{"formula": "MoSeTe", "sg": "P6₃mc", "case": "ultrathin sheet, 1 ML", "xc": "rev-vdW-DF2", "remark": "doubtful", "ionization energy [eV]": 5.00}
{"formula": "Ti₅C₂N₃", "sg": "C2/m", "xc": "DFT-PBE", "formation energy per atom [eV per atom]": -1.44}
{"formula": "tetragonal lead titanium oxide", "case": "Sb substituting for Ti, +2% (001) epitaxial strain, dopant fraction 1/8", "xc": "HSEsol", "remark": "doubtful: the step to a band edge, which was taken from another method's bands, may not hold here", "calculated occupied-unoccupied gap [eV]": 0.135}
{"formula": "beta-tin-type indium(III) antimonide", "case": "(100) slab, slab thickness = 17.4 Å", "xc": "DFT-PBE", "work function φ [eV]": 4.15, "experiment": "InSb (F-43m): work function 4.77 eV (300 K, photoelectric emission)"}
{"formula": "InGaSbAs", "sg": "R3m", "case": "(112̄0) slab, slab thickness = 8.6 Å", "xc": "DFT-PBEsol", "surface energy γ [J m⁻²]": 0.53}
{"formula": "CaTaFe4", "sg": "F-43m", "case": "Sc substituting for Ta, 1 in 4", "xc": "DFT-PBEsol", "N(E) within ~0.4 eV of EF [states/eV per atom]": 0.852, "electron spin polarization in an energy window around EF [%]": -1.80, "total spin moment ms of the cell [μ_B]": 22.13, "largest on-site spin moment [μ_B]": 1.649}
{"formula": "CoAg", "sg": "R3̄m", "case": "(101̄0) slab, slab thickness = 3.9 Å", "xc": "BLYP", "total magnetic moment per atom [Bohr magnetons per atom]": 0.91}
{"formula": "Ag₃CuSn₂", "sg": "Immm", "xc": "DFT-PBEsol", "formation energy per atom [eV per atom]": 0.03}